Computed values

We ran r2SCAN on strontium metavanadate (C2/m) (+2.4% biaxial strain in the (010) plane, other dimensions held) (remark: without LO-TO splitting) and found that its highest zone-center phonon is 950 cm⁻¹. We ran HSE06 on Co2Mg2Y (I4/mmm) and found that its lowest optical phonon at the zone centre (negative if imaginary) is 107.4 cm⁻¹.